Computed values

## HF* dissociation into F* and H* on O-covered Rh(111) (11.9 O atoms nm⁻²), lateral cell area: 1.01 nm²
rev-vdW-DF2 results
F-H distance in the transition state (breaking bond): 1.50 Å
magnitude of the transition state's imaginary frequency (rigid slab): 607 cm-1
net Bader charge on the adsorbate in the transition state: -0.37 e
zero-point correction to the forward barrier: -0.15 eV

## dissociation of adsorbed HF into adsorbed F and H on Ni/Si-terminated NiSi(111)
rev-vdW-DF2 results
F-H distance in the transition state (breaking bond): 1.07 Å
magnitude of the transition state's imaginary frequency (rigid slab): 317 cm-1
net Bader charge on the adsorbate in the transition state: -0.26 e
zero-point correction to the forward barrier: -0.09 eV